First-principles data

With PBE, we obtain for ordered In0.25Ga0.25Al0.5P [No. 115] a computed largest energy gap near the Fermi level of 1.599 eV and a computed HOMO-LUMO energy gap ΔEHL of 1.599 eV.

Calculations on ordered Na0.5Li0.5Ta0.5Nb0.5O3 [No. 146] with HSE06@PBE yield a computed largest energy gap near the Fermi level of 5.124 eV and a computed HOMO-LUMO energy gap ΔEHL of 5.124 eV.